[optB86b-vdW on r2SCAN geometries] RuTi [Pm-3m], Sn solute, Δμi ≤ 0 and vacancy E_f ≥ 0 as the only bounds on the rich limits, no limits from other compounds (remark: the same calculation in r2SCAN missed its lab check; this route is in doubt): Ru-rich equilibrium activation enthalpy of diffusion via V_Ru, with its most stable site as the zero of energy = 9.09 eV, equilibrium activation energy Q for diffusion via Ti vacancies in the Ru-rich limit, measured from its lowest-energy site = 4.46 eV, equilibrium activation energy Q for diffusion via Ru vacancies in the Ti-rich limit, measured from its lowest-energy site = 5.04 eV, Ti-rich equilibrium activation enthalpy of diffusion via V_Ti, with its most stable site as the zero of energy = 6.52 eV